{"compound": "uncovered (111) face of rhodium", "system": "surface Rh atom (bonded to 9 Rh, and to In of the adsorbate; level with the adsorbate-free surface's top heavy atom; one of 3 alike) beside reacted InMe3 (split into CH3In (on Rh) and 2 × CH3 (on Rh)), surface coverage 1.01 nm⁻²", "method": "r2SCAN on r2SCAN+rVV10 geometries", "remark": "other products may be lower", "Bader charge of Rh (ground state) [e]": -0.19, "Bader charge of Rh (with the core hole, counting its charge) [e]": -0.28, "range of the initial-state Rh 3d5/2 shifts over the like atoms (highest less lowest) [eV]": 0.09}